Computed values

Calculations on Pb₃BeF₈ in R3 with r2SCAN+rVV10 yield a calculated density of 6.91 g/cc and a cohesive energy of 4.43 eV per atom.

With r2SCAN+D4, we obtain for BiAl₂Te₂ in P3̄m1 a calculated density of 5.18 g/cc.

With r2SCAN+rVV10, we obtain for K₃AuSe₂ in R3̄c a calculated density of 3.85 g/cc, a decomposition energy ΔE_d (compound minus competing phases) of -48 meV/atom and a cohesive energy of 3.09 eV per atom.

With vdW-DF3-opt2, we obtain for ThCTe in C2/m a calculated density of 7.88 g/cc, a decomposition energy ΔE_d (compound minus competing phases) of 212 meV/atom and a DOS(E_F) of 0.46 per eV per atom.

Calculations on AcBiO2Se in I4mm with DFT-r2SCAN yield a calculated density of 8.77 g/cc, a decomposition energy ΔE_d (compound minus competing phases) of 17 meV/atom and a cohesive energy of 5.00 eV per atom.

Calculations on M'-lutetium tantalate with DFT-r2SCAN yield a calculated density of 9.77 g/cc, a decomposition energy ΔE_d (compound minus competing phases) of -64 meV/atom and a cohesive energy of 7.47 eV per atom. In the lab, LuTaO4 (phase not stated) shows a density of 9.75 g/cm³.

With r2SCAN+rVV10, we obtain for Cs₂PbHgI₆ in I4/m a calculated density of 5.35 g/cc, a decomposition energy ΔE_d (compound minus competing phases) of 41 meV/atom and a cohesive energy of 2.44 eV per atom.

Calculations on RaSrAs₂ in P6̄m2 with r2SCAN+rVV10 yield a calculated density of 5.50 g/cc, a decomposition energy ΔE_d (compound minus competing phases) of 7 meV/atom and a cohesive energy of 3.65 eV per atom.

With DFT-r2SCAN, we obtain for NH₄Ga(HPO₃)₂ in P6₃ a calculated density of 2.66 g/cc, a decomposition energy ΔE_d (compound minus competing phases) of -2 meV/atom and a cohesive energy of 4.26 eV per atom.

Calculations on trirutile LiZnCrF₆ in P4₂nm with r2SCAN+U yield a calculated density of 4.06 g/cc and a decomposition energy ΔE_d (compound minus competing phases) of -16 meV/atom.

With DFT-r2SCAN, we obtain for MgPdAs in I4/mmm a calculated density of 6.47 g/cc, a decomposition energy ΔE_d (compound minus competing phases) of -6 meV/atom, a cohesive energy of 3.53 eV per atom and a DOS(E_F) of 0.23 per eV per atom.

Calculations on IrPtP in F4̄3m with DFT-r2SCAN yield a calculated density of 15.68 g/cc, a decomposition energy ΔE_d (compound minus competing phases) of 131 meV/atom, a cohesive energy of 5.75 eV per atom and a DOS(E_F) of 0.64 per eV per atom.

With r2SCAN+rVV10, we obtain for Zr(OH)₂F₂·5H₂O in P2/c a calculated density of 2.35 g/cc, a decomposition energy ΔE_d (compound minus competing phases) of 16 meV/atom and a cohesive energy of 4.12 eV per atom.

Calculations on (NO₂)AgF₆ in R3̄ with r2SCAN+rVV10 yield a calculated density of 3.51 g/cc and a cohesive energy of 2.67 eV per atom.

With DFT-r2SCAN, we obtain for Ra2TiO4 in Pna21 a calculated density of 7.07 g/cc, a decomposition energy ΔE_d (compound minus competing phases) of -45 meV/atom and a cohesive energy of 5.90 eV per atom.

Calculations on NbBeB in Immm with DFT-r2SCAN yield a calculated density of 6.19 g/cc, a decomposition energy ΔE_d (compound minus competing phases) of 56 meV/atom, a cohesive energy of 6.13 eV per atom and a DOS(E_F) of 0.11 per eV per atom.